DFT results

Within PBEsol+DMFT, RbCrTeO6 [P312] (under 15 GPa pressure) is found to have a largest long-lived d-shell local moment in the paramagnetic state of 1.006 Bohr magnetons, a largest instantaneous d-shell magnetic moment of 1.825 Bohr magnetons and a ratio of the quasiparticle effective mass to the band mass of 4.209.
GeIrSi [Pnma] was studied in r2SCAN meta-GGA, where its cell volume per atom equals 15.5 Å^3/atom.
Within r2SCAN+D3(BJ), Hf4SnS9Te [P3m1] is found to have a DOS within ~0.4 eV of EF of 0.141 states/eV per atom.
PbSi5Ge6 [P3m1] (at 1.5 GPa) was studied in BEEF-vdW, where its DOS within ~0.4 eV of EF equals 0.172 states/eV per atom.
MnCo5Tl6 [Cmmm] (-1% biaxial strain in the (001) plane) was studied in MACE-MPA-0 (machine-learned potential), where its cell volume per atom equals 17.2 Å^3/atom.
Nb3Mo3PbGe [R3] (uniaxial strain ∥ [0001]: +2%) was studied in r2SCAN meta-GGA, where its cell volume per atom equals 17.1 Å^3/atom.
Y2Ni2Ga3 [C2/m] was studied in vdW-DF-C09 (remark: doubtful: it includes the strain energy of another functional's geometry), where its heat of formation equals -0.63 eV/atom.
Within mBJ, SrMg4O5 [C2/m] (ε_biax = +3% in the (001) plane) is found to have a theoretical min. direct gap of 5.468 eV.